Computed values

- film of tetragonal WO3(001) on orthorhombic Ta3N5(110): r2SCAN+rVV10 with HSE06 band edges valence offset (film less substrate) -1.90 eV, conduction offset (film less substrate) -2.47 eV
- film of tetragonal MgF2(101) on monoclinic ZnSiO3(100): r2SCAN+rVV10 with HSE06 band edges valence offset (film less substrate) -1.52 eV, conduction offset (film less substrate) 2.56 eV
- Pm-3m BaSnO3(100) on P63mc CdS(10-10): r2SCAN+rVV10 with HSE06 band edges valence offset (film less substrate) -1.52 eV, conduction offset (film less substrate) -1.13 eV
- film of tetragonal LaOCl(001) on tetragonal Cu2CdGeSe4(001): r2SCAN+rVV10 with HSE06 band edges valence offset (film less substrate) -2.74 eV, conduction offset (film less substrate) 2.04 eV
- film of rhombohedral CdCl2(0001) on rhombohedral SmSI(0001): r2SCAN+rVV10 with HSE06 band edges (remark: 4f levels left out) valence offset (film less substrate) -2.19 eV, conduction offset (film less substrate) -0.507 eV
- I41/amd TiO2(101) on Cmc21 Zn2PN3(100): r2SCAN+rVV10 with HSE06 band edges valence offset (film less substrate) -2.13 eV, conduction offset (film less substrate) -2.75 eV
- film of rhombohedral SrZrN2(10-14) on orthorhombic Zr3N4(101): r2SCAN+rVV10 with HSE06 band edges valence offset (film less substrate) 0.148 eV, conduction offset (film less substrate) -0.659 eV
- film of cubic BaO(100) on orthorhombic RbO(011): r2SCAN+rVV10 with HSE06 band edges valence offset (film less substrate) -0.411 eV, conduction offset (film less substrate) -0.683 eV
- film of tetragonal Zr3GeO8(101) on trigonal Si3N4(10-10): r2SCAN+rVV10 with HSE06 band edges valence offset (film less substrate) -1.77 eV, conduction offset (film less substrate) -2.19 eV
- P21/c LaTaO4(100) on R3c BiFeO3(11-20): r2SCAN+rVV10 with HSE06 band edges valence offset (film less substrate) -1.43 eV, conduction offset (film less substrate) 0.185 eV
- film of orthorhombic perovskite NaMgF3(001) on orthorhombic CaTiO3(001), fit 2: r2SCAN+rVV10 with HSE06 band edges valence offset (film less substrate) -2.99 eV, conduction offset (film less substrate) 2.69 eV
- film of tetragonal SnO2(100) on cubic RuSi(100), fit 2: r2SCAN+rVV10 with HSE06 band edges valence offset (film less substrate) -3.18 eV, conduction offset (film less substrate) -1.02 eV
- film of cubic BaF2(111) on hexagonal CdS(0001)A, fit 2: r2SCAN+rVV10 with HSE06 band edges valence offset (film less substrate) -4.16 eV, conduction offset (film less substrate) 2.49 eV
- film of antifluorite Na2Te(111) on palmierite-type Ba3V2O8(0001): r2SCAN+rVV10 with HSE06 band edges valence offset (film less substrate) 3.24 eV, conduction offset (film less substrate) 0.619 eV
- Fm-3m YN(100) on R-3m SrZrN2(10-14): r2SCAN+rVV10 with HSE06 band edges valence offset (film less substrate) 0.0607 eV, conduction offset (film less substrate) -0.0219 eV
- film of cubic NaF(100) on antifluorite Li2O(111): r2SCAN+rVV10 with HSE06 band edges valence offset (film less substrate) -3.81 eV, conduction offset (film less substrate) -1.64 eV
- film of tetragonal PbClF(001) on InSe(0001) (P63/mmc): r2SCAN+rVV10 with HSE06 band edges valence offset (film less substrate) -2.44 eV, conduction offset (film less substrate) 0.722 eV
- Fm-3m RbF(100) on Pnma CaZrO3(001), fit 2: r2SCAN+rVV10 with HSE06 band edges valence offset (film less substrate) -3.03 eV, conduction offset (film less substrate) -0.925 eV
- film of rock-salt LiF(100) on cubic SnF3(100), fit 2: r2SCAN+rVV10 with HSE06 band edges valence offset (film less substrate) -2.08 eV, conduction offset (film less substrate) 5.80 eV
- film of cubic KBr(110) on rhombohedral RbLaO2(0001), fit 3: r2SCAN+rVV10 with HSE06 band edges valence offset (film less substrate) -3.84 eV, conduction offset (film less substrate) -3.07 eV
- P-3m1 MgI2(0001) on P-3m1 La2O2Se(0001): r2SCAN+rVV10 with HSE06 band edges valence offset (film less substrate) -2.07 eV, conduction offset (film less substrate) -1.20 eV
- film of cubic KTaO3(110) on cubic SrTiO3(110), fit 2: r2SCAN+rVV10 with HSE06 band edges valence offset (film less substrate) -0.257 eV, conduction offset (film less substrate) -0.162 eV
- film of trigonal SiO2(10-10) on trigonal SrSb2O6(10-11): r2SCAN+rVV10 with HSE06 band edges valence offset (film less substrate) -0.147 eV, conduction offset (film less substrate) 2.86 eV
- Fm-3m NaBr(100) on P-4m2 CdZnTe2(001) [zincblende (100)]: r2SCAN+rVV10 with HSE06 band edges valence offset (film less substrate) -2.81 eV, conduction offset (film less substrate) 1.00 eV